Within DFT (PBEsol), Au2Y3 (space group No. 127) is found to have a net magnetic moment μ of 0.0 μ_B/atom.

Within DFT (r2SCAN), Cs3BaF5 (space group P-6m2) is found to have a net magnetic moment μ of 0.0 μ_B/atom.

Within DFT (r2SCAN), LaAcF6 (space group P-6m2) is found to have a net magnetic moment μ of 0.0 μ_B/atom.

VCrH3 (space group Cmme) was studied in DFT (r2SCAN), where its net magnetic moment μ equals 0.0 μ_B/atom.

F6IrNa2Tl (space group No. 146) was studied in DFT (r2SCAN), where its net magnetic moment μ equals 0.0 μ_B/atom.

Re2RuSiV2 (space group No. 65) was studied in DFT (PBEsol), where its net magnetic moment μ equals 0.0 μ_B/atom.

Within DFT (r2SCAN), perovskite CdO3Sn is found to have a net magnetic moment μ of 0.0 μ_B/atom.

Within r2SCAN+rVV10, Li2PdCl5 (space group C2/m) is found to have a net magnetic moment μ of 0.0 μ_B/atom.